First-principles data

Ga3In4As4Sb3 in R3m by HSE06 -> theoretical band gap 0.41 eV